- the reaction Si2H6* + F* → SiH3SiH2* + HF* on Ru(0001) precovered with 11.8 F per nm², 1.02 nm² cell: RPBE//rev-vdW-DF2 (remark: it may split as it lands; only an estimate, as no saddle converged) E_act vs. separately adsorbed reactants 1.18 eV
- reaction Rh(acac)(cod)* + O* → Rh(cyclo[CH2CH2CHCHCH2CHCHCH])(acac)* + OH* on Rh(211), acac: acetylacetonate, cod: 1,5-cyclooctadiene: r²SCAN+rVV10//rev-vdW-DF2 (remark: the same calculation in rev-vdW-DF2 missed its lab check; the barrier may be far too high, as the path may not begin at the reactant's lowest pose; the slab's lower magnetic state isn't used) E_act vs. separately adsorbed reactants 1.67 eV